Calculated properties

PBEsol gives a sheet of PbSe in Cmcm (3 layers) an ionization energy of 4.49 eV.
PBEsol predicts that the Al$_{2}$AsGaP$_{2}$(010) surface in No. 44 (17.6 Å thin film) has an ionization energy of 5.31 eV.
r²SCAN predicts that the AlGaNP(11-20) surface in No. 160 (8.7 Å thin film) has an ionization energy of 4.82 eV.
optB88-vdW gives a 2D form of boron nitride in No. 187 (3L) an ionization energy of 5.98 eV.